Computed values

AM05 run on Ta6InPb in Pm-3 (remark: doubtful) finished: density of states within about 0.4 eV of the Fermi level = 1.098 states/eV per atom
GGA-PBE run on tetragonal Cu1 Se4 Zr2 in I4₁/amd, neutral missing zirconium atom (V(Zr)), 28-atom cell finished: density of states within about 0.4 eV of the Fermi level = 0.202 states/eV per atom
LDA run on MgB2 in Cmmm finished: density of states within about 0.4 eV of the Fermi level = 0.228 states/eV per atom
revTPSS run on NiAg3In2 in Pm finished: density of states within about 0.4 eV of the Fermi level = 0.406 states/eV per atom
SCAN run on rhombohedral Ge1 Sb2 Se4 in R3̄m, neutral selenium self-interstitial (Seᵢ), 28-atom cell finished: density of states within about 0.4 eV of the Fermi level = 0.406 states/eV per atom
optB88-vdW run on Si3C2Ge in P21 finished: density of states within about 0.4 eV of the Fermi level = 0.176 states/eV per atom
WC run on Pd5InP in P4/mmm finished: density of states within about 0.4 eV of the Fermi level = 0.227 states/eV per atom
optB86b-vdW run on trigonal C3 Ge2 Pb1 in P3m1, aluminum substituting for lead (Al(Pb)), 1 in 4 finished: density of states within about 0.4 eV of the Fermi level = 0.213 states/eV per atom
LDA run on PtNiGe2 in Pmn21 finished: density of states within about 0.4 eV of the Fermi level = 0.310 states/eV per atom
TPSS run on NbVN2 in Pmm2 (remark: doubtful: the average over energy may be far from the value at the Fermi level itself, and can even change the other way) finished: density of states within about 0.4 eV of the Fermi level = 0.177 states/eV per atom
r²SCAN run on alpha-tin, neutral single vacancy (V(Sn)), 32-atom cell finished: density of states within about 0.4 eV of the Fermi level = 0.298 states/eV per atom
rVV10 run on monoclinic Mo1 Te4 W1 in P2₁/m, neutral molybdenum antisite on the tellurium site (Mo(Te)) (site 1 of 4), 24-atom cell finished: density of states within about 0.4 eV of the Fermi level = 0.398 states/eV per atom
GGA-PBE run on FeCo3 in Fm-3m finished: density of states within about 0.4 eV of the Fermi level = 1.248 states/eV per atom, spin polarisation near the Fermi level = -75.02 %, shear modulus (Hill average) = 69.70 GPa, Young's modulus (Hill average) = 187.0 GPa, largest spin moment on one atom = 2.646 μB, energy of mixing from Fe and Co in the Im-3m structure = -36.83 meV/atom
r2SCAN+rVV10 run on tetragonal Al1 Co1 Ru1 Ta1 in P4mm, gold substituting for ruthenium (Au(Ru)), 1 in 8 finished: density of states within about 0.4 eV of the Fermi level = 0.589 states/eV per atom
GGA-PBEsol run on fcc aluminum finished: density of states within about 0.4 eV of the Fermi level = 0.406 states/eV per atom
GGA-PBE run on trigonal C1 N1 Nb1 Ta1 in P3m1, phosphorus substituting for carbon (P(C)), 25% P finished: density of states within about 0.4 eV of the Fermi level = 0.389 states/eV per atom